Computed values

HSE gives LiAgAl2Sn2Se8 (Imm2, no. 44) (remark: doubtful: it includes the strain energy of another functional's geometry) a formation energy referenced to the Imma phases of AgAlSnSe4 and LiAlSnSe4 of -0.262 meV per atom.